First-principles data

delafossite PtCoO2(0001)/hexagonal CuAlO2(11-20) | r²SCAN+rVV10 | closest atomic contact across the interface: 2.11 angstrom | interface dipole: 1.32 eV
R-3m Bi(01-12) on P312 SrGeTeO6(11-22) | r²SCAN+rVV10 | closest atomic contact across the interface: 2.19 angstrom | interface dipole: -1.03 eV
Im-3m Mo(110) on Pbca PdS2(001) | r²SCAN+rVV10 | closest atomic contact across the interface: 2.34 angstrom | interface dipole: -0.12 eV
cubic ScAl3(100)/rhombohedral InSe(0001) | r²SCAN+rVV10 | closest atomic contact across the interface: 2.61 angstrom | interface dipole: -1.02 eV
monoclinic Ta2Te3(20-1)/cubic PbTe(100) | r²SCAN+rVV10 | closest atomic contact across the interface: 3.56 angstrom | interface dipole: 0.23 eV
Fm-3m Al(100) on P212121 BaGeO3(001) | r²SCAN+rVV10 | closest atomic contact across the interface: 1.86 angstrom | interface dipole: 2.58 eV
Pm-3n Nb3Te(100) on Pnma Sb2Se3(100) | r²SCAN+rVV10 | closest atomic contact across the interface: 2.54 angstrom | interface dipole: -0.68 eV
delafossite PtCoO2(0001)/trigonal ZrS2(0001) | r²SCAN+rVV10 | closest atomic contact across the interface: 2.22 angstrom | interface dipole: -0.10 eV
tetragonal NbPd3(101)/hexagonal GaS(0001) | r²SCAN+rVV10 | closest atomic contact across the interface: 2.38 angstrom | interface dipole: -1.44 eV
B2 HoHg(110)/monoclinic SrBi2O4(100) | r²SCAN+rVV10 | closest atomic contact across the interface: 2.02 angstrom | interface dipole: 1.96 eV
Pm-3m Cu3Au(110) on Pm-3m K3AuO(110) | r²SCAN+rVV10 | closest atomic contact across the interface: 1.81 angstrom | interface dipole: 3.42 eV
face-centered cubic Al(111)/cubic YN(100) | r²SCAN+rVV10 | closest atomic contact across the interface: 1.97 angstrom | interface dipole: 1.51 eV
cubic Fe(100)/tetragonal PrOI(001) | r²SCAN+rVV10 | closest atomic contact across the interface: 3.48 angstrom | interface dipole: 0.37 eV
hexagonal MoN(10-10)/cation-ordered rock-salt Li3NbO4(100) | r²SCAN+rVV10 | closest atomic contact across the interface: 1.91 angstrom | interface dipole: 1.54 eV
B1 NdTe(100)/trigonal La2O2S(01-11) | r²SCAN+rVV10 | closest atomic contact across the interface: 2.23 angstrom | interface dipole: 0.89 eV
ζ-Fe2N-type V2C(110)/monoclinic ZrS3(001) | r²SCAN+rVV10 | closest atomic contact across the interface: 2.21 angstrom | interface dipole: -0.84 eV